Q: What does r2SCAN+D3(BJ) give for YbOCl (R-3m) (-3% uniaxial strain along [11-20])?
A: The mean electron mass is 1.18 m_e.

Q: What does r2SCAN+D3(BJ) give for InGa₄AlN₆ (Pmm2, orthorhombic)?
A: The calculated smallest direct gap is 1.770 eV.